Computed values

transition-state theory on ωB97M-V//r2SCAN+rVV10 run on amorphous WO3 with 4.1 OH per nm² (a model of tungsten's native oxide), H2O adsorbed on a full inhibitor layer of butanethiol (bound by BuSH + OH* → C4H9S* + H2O; 4.1 per nm²), 1.46 nm² cell (remark: r2SCAN+rVV10 missed its lab check on layers' densities and losses; one patch of a glass that a learned potential made) finished: activation energy of non-dissociative desorption at 250 °C (Arrhenius) = 0.35 eV, log10 of the molecular desorption rate constant in s⁻¹ at 150 °C = 10.7, log10 of the molecular desorption rate constant in s⁻¹ at 250 °C = 11.5, log10 of the molecular desorption rate constant in s⁻¹ at 350 °C = 12.0, log10 of the molecular desorption rate constant in s⁻¹ at 450 °C = 12.3